Computed values

According to DD-r2SCAN, As substituting for Al (AsAl) in aluminum nitride (most stable geometry for each charge state) (remark: not checked against measurements) has a lowest principal value of the elastic dipole tensor for q = +2, EF = E_VBM (positive = expansive) of -6.5 eV, an intermediate principal value of the elastic dipole tensor (positive = expansive) for charge state +2, Fermi level at the VBM of -6.5 eV and a P1 in the +2 charge state for EF = Ev (elastic dipole principal values ordered P1 ≥ P2 ≥ P3, positive for dilatation of the crystal) of 12.9 eV.

According to DFT-HSE06, a vacancy–S defect pair (VN–SN) in gallium nitride (ground-state configuration along the migration path) (remark: the pair may not be bound; a rival form or path lies close; not checked against measurements) has a lowest principal value of the elastic dipole tensor for q = +2, EF = E_VBM (positive = expansive) of 13.2 eV, an intermediate principal value of the elastic dipole tensor (positive = expansive) for charge state +2, Fermi level at the VBM of 15.4 eV and a P1 in the +2 charge state for EF = Ev (elastic dipole principal values ordered P1 ≥ P2 ≥ P3, positive for dilatation of the crystal) of 18.3 eV.

At the DD-r2SCAN level, an interstitial B atom (B(i)) in alpha-quartz silica (most stable geometry for each charge state) (remark: not checked against measurements) shows a lowest principal value of the elastic dipole tensor for q = -1, EF = E_VBM (positive = expansive) of -1.6 eV, an intermediate principal value of the elastic dipole tensor (positive = expansive) for charge state -1, Fermi level at the VBM of 6.0 eV and a P1 in the -1 charge state for EF = Ev (elastic dipole principal values ordered P1 ≥ P2 ≥ P3, positive for dilatation of the crystal) of 15.0 eV.

According to DFT-HSE06, S substituting for O (SO) in m-hafnium oxide (most stable geometry for each charge state) (remark: not checked against measurements) has a lowest eigenvalue of the elastic dipole tensor in charge state 0 (positive for lattice expansion) of -3.1 eV, an intermediate principal elastic dipole component, charge 0 (sign convention: positive = expansive) of 7.8 eV and a highest principal component of the elastic dipole tensor, P_max (charge state 0, positive for expansion of the host) of 23.3 eV.

According to DFT-HSE06, Ni on Si's site in 4H-SiC [P63mc] (in its lowest form at each charge) (remark: not checked against measurements) has a lowest eigenvalue of the elastic dipole tensor in charge state 0 (positive for lattice expansion) of -2.5 eV, an intermediate principal elastic dipole component, charge 0 (sign convention: positive = expansive) of 5.0 eV and a highest principal component of the elastic dipole tensor, P_max (charge state 0, positive for expansion of the host) of 5.6 eV.

According to DFT-HSE06, a H–C defect pair (H(i)–C(N)) in beta-silicon nitride (most stable geometry for each charge state) (remark: the pair may not be bound; not checked against measurements) has a lowest principal value of the elastic dipole tensor for q = -2, EF = E_VBM (positive = expansive) of 7.2 eV, an intermediate principal value of the elastic dipole tensor (positive = expansive) for charge state -2, Fermi level at the VBM of 11.1 eV and a P1 in the -2 charge state for EF = Ev (elastic dipole principal values ordered P1 ≥ P2 ≥ P3, positive for dilatation of the crystal) of 19.4 eV.

At the DFT-HSE06 level, a N–N defect pair (N(i)–N(i)) in silicon (most stable geometry for each charge state) shows a lowest eigenvalue of the elastic dipole tensor in charge state 0 (positive for lattice expansion) of -3.8 eV, an intermediate principal elastic dipole component, charge 0 (sign convention: positive = expansive) of 6.1 eV and a highest principal component of the elastic dipole tensor, P_max (charge state 0, positive for expansion of the host) of 22.5 eV.

At the DFT-PBEsol level, a vacancy–F defect pair (VO–FO) in zinc oxide (ground-state configuration along the migration path) (remark: a rival form or path lies close; not checked against measurements) shows a lowest principal value of the elastic dipole tensor for q = +1, EF = E_VBM (positive = expansive) of -5.2 eV, an intermediate principal value of the elastic dipole tensor (positive = expansive) for charge state +1, Fermi level at the VBM of -4.3 eV and a P1 in the +1 charge state for EF = Ev (elastic dipole principal values ordered P1 ≥ P2 ≥ P3, positive for dilatation of the crystal) of -2.2 eV.

According to DFT-HSE06, a F–Hf defect pair (F(i)–Hf(In)) in monoclinic IGZO [P2/m] (no cation disorder, lowest-energy defect geometry at each charge) (remark: not checked against measurements) has a lowest eigenvalue of the elastic dipole tensor in charge state 0 (positive for lattice expansion) of 0.3 eV, an intermediate principal elastic dipole component, charge 0 (sign convention: positive = expansive) of 5.3 eV and a highest principal component of the elastic dipole tensor, P_max (charge state 0, positive for expansion of the host) of 6.2 eV.

According to DFT-r2SCAN, an interstitial N atom (N(i)) in alpha-alumina (ground-state configuration along the migration path) (remark: not checked against measurements) has a lowest principal value of the elastic dipole tensor for q = -3, EF = E_VBM (positive = expansive) of 4.0 eV, an intermediate principal value of the elastic dipole tensor (positive = expansive) for charge state -3, Fermi level at the VBM of 34.6 eV and a P1 in the -3 charge state for EF = Ev (elastic dipole principal values ordered P1 ≥ P2 ≥ P3, positive for dilatation of the crystal) of 40.0 eV.

At the DFT-r2SCAN level, In on Sn's site next to a vacancy of O in rutile SnO2 [P42/mnm] (in its lowest form at each charge) (remark: not checked against measurements) shows a lowest principal value of the elastic dipole tensor for q = +1, EF = E_VBM (positive = expansive) of -1.8 eV, an intermediate principal value of the elastic dipole tensor (positive = expansive) for charge state +1, Fermi level at the VBM of 7.6 eV and a P1 in the +1 charge state for EF = Ev (elastic dipole principal values ordered P1 ≥ P2 ≥ P3, positive for dilatation of the crystal) of 10.7 eV.

At the DFT-r2SCAN level, interstitial Pt in β-Ga2O3 [C2/m] (in the lowest form on its migration path) (remark: a rival form or path lies close; not checked against measurements) shows a lowest principal value of the elastic dipole tensor for q = +2, EF = E_VBM (positive = expansive) of 10.1 eV, an intermediate principal value of the elastic dipole tensor (positive = expansive) for charge state +2, Fermi level at the VBM of 23.1 eV and a P1 in the +2 charge state for EF = Ev (elastic dipole principal values ordered P1 ≥ P2 ≥ P3, positive for dilatation of the crystal) of 30.7 eV.

At the RPBE level, a Cu-vacancy complex (VTi–CuTi) in α-titanium (ground-state configuration along the migration path) (remark: a rival form or path lies close; the same calculation in PBEsol missed its lab check) shows an algebraically smallest eigenvalue of Pij, the elastic dipole tensor (positive if the crystal expands) of -10.0 eV, a P2, elastic dipole tensor eigenvalue with P1 ≤ P2 ≤ P3 (positive for expansion) of -8.5 eV and a highest principal component of the elastic dipole tensor, P_max (positive for expansion of the host) of -5.9 eV.

At the DFT-HSE06 level, an O-site vacancy (VO) in hexagonal lanthanum oxide [P-3m1] (most stable geometry for each charge state) (remark: not checked against measurements) shows a lowest eigenvalue of the elastic dipole tensor in charge state 0 (positive for lattice expansion) of 5.0 eV, an intermediate principal elastic dipole component, charge 0 (sign convention: positive = expansive) of 5.8 eV and a highest principal component of the elastic dipole tensor, P_max (charge state 0, positive for expansion of the host) of 5.8 eV.